hybrid DFT (HSE06) predicts that Pt8Ni(100) in I4/mmm, no. 139 (16.5-Å-thick slab) has a calculated band gap of 0.0 eV. hybrid DFT (HSE06) gives HgZn2Te3(010) in Cc, no. 9 (6.6-Å-thick slab) an average nearest-neighbor distance of 2.634 Å, a film thickness measured between the outermost atomic centers of 4.677 Å and a shortest interatomic distance of 2.591 Å. r²SCAN+rVV10 gives a (100) slab of copper(II) tantalate (CuTa2O6) in P-1, no. 2 (14.6-Å-thick slab) (remark: not the ground state; doubtful: it includes the strain energy of another functional's geometry) a surface energy per unit area of 1.1 J m-2. hybrid DFT (HSE06) predicts that the neutral nitrogen interstitial in Li2IrSi3 in P6_3/mmc, no. 194 (36-atom host supercell) has a density of states within about 0.4 eV of the Fermi energy of 0.207 states/eV per atom. DFT (LDA) gives a silicon atom occupying an oxygen lattice site (5-fold site) in Sr2PbO4-type cadmium stannate (site fraction 1/16) (remark: doubtful: it includes the strain energy of another functional's geometry) a substitutional energy of 6.9 eV. AM05 predicts that Tl2ZrF6(10-10) in P-3m1, no. 164 (15.8-Å-thick slab) has an ionization potential of 7.2 eV. hybrid DFT (HSE06) gives RbGaPH in P3m1, no. 156 a calculated maximum gap around the Fermi energy of 2.569 eV and a calculated highest occupied to lowest unoccupied eigenvalue gap of 2.569 eV. hybrid DFT (HSE06) predicts that the (110) surface of Ru2ZnAl3 in P4/mmm (8.8 Å film) (remark: doubtful: it includes the strain energy of another functional's geometry) has a surface energy per unit area of 1.8 J m-2. PET-OMat-S+D3(BJ) (machine-learned potential) gives a neutral Sn interstitial in Hf4SnSe10 in C2/m (30-atom cell, from the pure elements) a formation energy E_f of 0.1 eV. SevenNet-l3i5 (machine-learned potential) predicts that Co3NiPt4 in P1, no. 1 has a bulk modulus B of 239 GPa. SCAN+rVV10 gives NbPd(101) in P4/mmm, no. 123 (6.9-Å-thick slab) a work function Φ of 4.7 eV. rev-vdW-DF2 predicts that neutral hafnium on the antimony site in Hf2CSb in P6_3/mmc, no. 194 (32-atom host supercell, chemical potentials taken from the elemental phases) (remark: doubtful: it includes the strain energy of another functional's geometry) has a formation energy E_f of 2.3 eV.